| crystal | space group | case | theory | Seebeck coefficient at 300 K (doping 1e+18 per cm³) [μV/K] | Seebeck coefficient at 300 K (doping 1e+19 per cm³) [μV/K] | Seebeck coefficient at 300 K (doping 1e+20 per cm³) [μV/K] |
|---|---|---|---|---|---|---|
| Ag₂SiP₂ | I4̄2d | holes | HSE06 + SOC | 331 | 151 | 45 |